Calculated properties

crystal, space group, theory, result
Na5CuO2Se, P4/mmm, r2SCAN, formation energy -1.27 eV per atom
Sr3Au4Ge4, Immm, r2SCAN, nearest neighbours (Ge–Ge) 2.48 Å; nearest neighbours (Au–Ge) 2.55 Å; nearest neighbours (Sr–Au) 3.33 Å
Hf4IrSi, P4/mcc, r2SCAN, absorption of a small sphere in water (400 to 700 nm) 17 μm²/μm³; absorption of a small sphere in water (700 to 1350 nm) 5.1 μm²/μm³
SrMnSi2O6, C2/c, r2SCAN+U, bulk modulus 115 GPa
Ti5MoC6, C2/m, r2SCAN, states at the Fermi level 0.31 per eV per atom
Ag2MnCl4, I-42m, r2SCAN+U+rVV10, mean spins with what they induce (Mn) 5 μB
Mg14AgIn, P4/mmm, r2SCAN, theoretical band gap 0.00 eV
BiMnIn2S6, P2_1/m, r2SCAN+rVV10 shifted to the HSE06 gap, theoretical onset above band gap 0.09 eV; onset of direct absorption at 10 per μm 2.87 eV; direct absorption at 589 nm 7.9 per μm; efficiency of an ideal solar cell 0.5 μm thick by direct absorption 30.2 %
D022 NbAl3, I4/mmm, r2SCAN, elastic constant (C11) 265 GPa; elastic constant (C12) 101 GPa; elastic constant (C13) 51.2 GPa; elastic constant (C33) 292 GPa; elastic constant (C44) 115 GPa; elastic constant (C66) 148 GPa
Ni3Cr(PO4)4, Pm, r2SCAN+U, field gradient Vzz (Cr) -10.0 ×10²¹ V/m²; field gradient's asymmetry (Cr) 0.90; quadrupole coupling size (Cr) 36.3 MHz; highest NQR line (Cr) 20.4 MHz
PdP2, C2/c, r2SCAN, bulk over shear modulus 1.85; longitudinal sound speed 6.15 km/s; transverse sound speed 3.45 km/s; mean sound speed 3.84 km/s; Debye temperature 445 K; minimum lattice thermal conductivity 1.1 W/(m K)
Y3GaTe6, Cmc21, r2SCAN+rVV10, gap slope with pressure -24.9 meV/GPa; theoretical gap slope with log volume 1.13 eV; theoretical least direct gap slope with log volume 2.12 eV; hydrostatic bulk modulus 45.2 GPa